First-principles data

β-Si3N4(0001) surface with 6.0 NH2 and 6.0 NH groups per nm², N atom (in Cl5H5HfN3Si2; bonded to 2 H, Si and Hf; donating an H bond to Cl) of the adsorbed product of the step Hf-N-H* + Si2Cl6 → Hf-N-Si(SiCl3)Cl2* + HCl (earlier: HfCl4 binds at N-H and loses Cl as HCl, then NH3 replaces the grafted group's Cl with NH2, releasing HCl (three times); SiCl3 = trichlorosilyl), adsorbed at an areal density of 0.67/nm² by HSE06 ΔSCF on r2SCAN+rVV10 geometries (remark: its lab check passed, but had no case like this; the product may have lower forms) -> binding energy E_b of the nitrogen 1s level with respect to the vacuum level of the surface without adsorbates (calibrated to one measured line) 402.08 eV, E_B(N 1s) − E_B(substrate N 1s) 1.64 eV
hydroxylated monoclinic HfO2(001) surface (7.6 bridging OH/nm²), N atom (in C8H25N4Sn; bonded to H, 2 C and Sn; donating an H bond to O) of reacted Sn(NMe2)4 (turned into C8H25N4Sn (with H from the slab, on Hf and O)), adsorbed at an areal density of 0.95/nm² by r2SCAN ΔSCF on r2SCAN+rVV10 geometries (remark: its lab check passed, but had no case like this; other products may be lower) -> binding energy E_b of the nitrogen 1s level with respect to the vacuum level of the surface without adsorbates (calibrated to one measured line) 404.91 eV
TiN(111), with a full layer of NH in the places of the next N, surface N atom (bonded to H and 3 Ti, and to Al of the adsorbate; donating an H bond to N; 0.2 Å above the adsorbate-free surface's top heavy atom) beside intact adsorbed AlEt3, coverage 1.08 per nm² by RPBE ΔSCF on r2SCAN+rVV10 geometries (remark: its lab check passed, but had no case like this; an idealized termination) -> E_B(N 1s) (E_F = 0, calibrated to one experimental line) 396.89 eV, E_B(N 1s) − E_B(substrate N 1s) -0.33 eV